According to MACE-MPA-0 (machine-learned potential), Ca2MgS3 (P-3m1, No. 164) (remark: without LO-TO splitting) has a highest Γ-point phonon frequency of 331 cm^-1.
According to DFT-PBEsol, Hf6Si2BC (C2/m, No. 12) has an E_f of -0.75 eV atom⁻¹.
At the DFT-PBEsol level, Pd2GaS3 (Cm, No. 8) shows an electronic density of states near the Fermi level (within about 0.4 eV) of 0.345 states/eV per atom.
At the hybrid DFT (HSE06) level, CaHgPH (P63mc, No. 186) shows a calculated minimum direct energy gap of 1.492 eV.
At the RS-DDH level, AuTaBr6 (R-3) (at 2 GPa) shows a calculated E_g of 1.47 eV.
According to PBEsol+DMFT, Pt4NiHg (P4/mmm, No. 123) has a calculated E_g of 0.00 eV.
According to DFT-PBEsol, Co2RuNi2Al5 (P4mm) has a crystallographic density D_x of 6.584 g/cc, an average nearest-neighbor distance of 2.480 angstrom, a unit-cell edge length a of 2.911 angstrom, a c-axis lattice parameter of 14.02 angstrom and a mean distance between the ruthenium site and the 14 closest atoms of 2.690 angstrom.
At the DFT (LDA) level, CoNi3Ge2Si2 (Amm2, No. 38) shows an electronic density of states near the Fermi level (within about 0.2 eV) of 0.217 states/eV per atom.
At the DFT (r2SCAN) level, HfVMo2N2 (Amm2) shows an electronic density of states near the Fermi level (within about 0.2 eV) of 0.648 states/eV per atom.
At the MACE-MPA-0 (machine-learned potential) level, Au7Ni3 (C2/m, No. 12) shows a lowest q = 0 optical phonon frequency ν_opt (minus sign if imaginary) of 40.54 cm^-1.
According to DFT-PBEsol, TiSnPt2S8 (C2/m, No. 12) (+1.6% uniaxial strain along [001]) has a calculated E_g of 0.35 eV.
At the DFT (LDA) level, Ga7AlTeSe7 (P3m1, No. 156) (+1% uniaxial strain along [1-100], other dimensions held) shows a calculated minimum direct energy gap of 0.481 eV.
At the PBEsol+SOC level, Fe6CN2 (P-31m, No. 162) (at 15 GPa) shows an electronic density of states near the Fermi level (within about 0.2 eV) of 1.053 states/eV per atom, a maximum local spin moment of 1.268 μB and a largest single-atom μ_orb (magnitude) of 0.012 μB.
According to DFT-PBEsol, KH2OCl (Pmma, No. 51) has a Debye temperature (elastic) of 246.2 K.
According to r2SCAN+rVV10, Nb4Ni3 (P6/mmm, No. 191) (on the lattice of Nb4Au3) has an electronic density of states near the Fermi level (within about 0.2 eV) of 1.185 states/eV per atom.
According to r2SCAN+D3(BJ), C7H5NS5 (P-1, No. 2) (-0.5% uniaxial strain along [100]) has a unit-cell edge length a of 3.981 angstrom, a lattice parameter b of 10.29 angstrom, a c-axis lattice parameter of 12.08 angstrom, a crystallographic density D_x of 1.778 g/cc, an average nearest-neighbor distance of 1.340 angstrom and a shortest S nearest-neighbour distance of 1.352 angstrom.
At the PET-MAD-S 1.6 (machine-learned potential) level, ZrPt6Cu (P4/mmm, No. 123) (at 8 GPa) shows an average volume per atom of 14.8 A^3/atom.
According to EAM (force field), α2-Ti3Al (+2.4% biaxial strain in the (10-10) plane, other dimensions held) has a strain energy per atom of 16.21 meV/atom and a mean in-plane stress (negative in compression) of 5.855 GPa.
According to hybrid DFT (HSE06), Be3Zn3S4Te2 (P3m1, No. 156) (+1.5% biaxial strain in the (0001) plane, other dimensions held) has a calculated minimum direct energy gap of 2.301 eV, a strain energy per atom of 4.586 meV/atom and a mean in-plane stress (negative in compression) of 2.494 GPa.
At the HSE06+BSE level, MnTi3O8 (R-3m, No. 166) shows an exciton binding energy (lowest direct state) of 1.085 eV and a first bright exciton energy E_X of 2.677 eV.
At the vdW-DF-cx level, γ-MgH2 (Pbcn, No. 60) (+1.6% uniaxial strain along [010]) shows an electron effective mass of 0.51 m₀.
At the WC level, SrPbMgH6 (P3m1, No. 156) shows a hole effective mass (harmonic mean over directions) of 0.493 m₀.
At the DFT (LDA) level, Au2Al2GeO6 (C2/m, No. 12) shows an electron effective mass of 0.60 m₀.
According to PET-OMat-S (machine-learned potential), Pt5Rh2Al7 (Cmmm, No. 65) has a lowest q = 0 optical phonon frequency ν_opt (minus sign if imaginary) of 12.37 cm^-1.
According to SevenNet-0 (machine-learned potential), Cu2ZnSnO4 (P-1, No. 2) (P-1 order) has an average volume per atom of 13.0 A^3/atom.
At the BLYP+D3 level, KClF6 (R-3m, No. 166) shows a hole effective mass (harmonic mean over directions) of 3.930 m₀, a G_VRH of 16.30 GPa, an E_Hill of 43.07 GPa, a C11 of 68.03 GPa and a C12 of 30.85 GPa.
According to OFR2, MgVO3 (Cmcm, No. 63) (-3% biaxial strain in the (010) plane, other dimensions held) has a reflectivity R(λ = 589 nm) of 15.74 %, a RI at 589 nm of 2.158, an imaginary part of the refractive index at 589 nm of 0.520, a RI at 193 nm of 1.978 and an imaginary part of the refractive index at 193 nm of 0.931.
At the DFT (r2SCAN) level, Fe2CoNiGe8 (Immm, No. 71) (+0.8% biaxial strain in the (010) plane) shows a net spin moment of 0.13 Bohr magnetons per atom.
At the PET-OMat-S (machine-learned potential) level, FePdNi (Amm2, No. 38) shows an average volume per atom of 12.8 A^3/atom.
At the PBEsol+DMFT level, NiZn2O4 (Imma, No. 74) (-1.5% biaxial strain in the (010) plane) shows a max. long-lived d moment (PM state) of 0.310 μB, a maximum short-time (τ = 0) d-shell moment of 1.235 μB and a mass enhancement factor of 1.268.
At the LAK level, In3IrO6 (R-3, No. 148) (remark: doubtful: it includes the strain energy of another functional's geometry) shows an E_f of -1.70 eV atom⁻¹.
At the hybrid DFT (HSE06) level, HfNb6C2N5 (Imm2, No. 44) (at 12 GPa) shows an electronic density of states near the Fermi level (within about 0.4 eV) of 0.328 states/eV per atom.